crystal & symmetry & case & theory & remark & result \\
\hline
AuMoV2 & P4/mmm & - & r2SCAN+SOC & - & density of states within about 0.2 eV of the Fermi level 1.063 states/eV per atom; mean Fermi velocity 2.606 10⁵ m/s \\
GaAg2BO4 & I-4 & - & GGA-PBEsol & - & calculated band gap 0.36 eV \\
RbMgCl3 & Pm-3m & +0.5% biaxial strain in the (110) plane & r²SCAN & without LO-TO splitting & highest zone-center phonon frequency 266 cm⁻¹ \\
Mg3AsClI2 & Pm & - & GLLB-SC & doubtful & hole mass (harmonic mean over directions) 0.655 m_e \\
PtRbO6Cl & P312 & [0001] axis strained uniaxially by -0.5% & HSE & - & calculated band gap 3.29 eV \\
Cd3Zn4Se7 & R3m & -2% biaxial strain in the (0001) plane & GW (G0W0 from r2SCAN) & - & calculated band gap 1.69 eV \\
CdGaPSe & R3m & - & GGA-PBEsol & without LO-TO splitting & highest zone-center phonon frequency 326 cm⁻¹ \\
Hg3Zn2MgSe4Te2 & Cm & - & GGA-PBEsol & - & transverse speed of sound in a polycrystal 1.607 km/s; elastic Debye temperature 177.3 K \\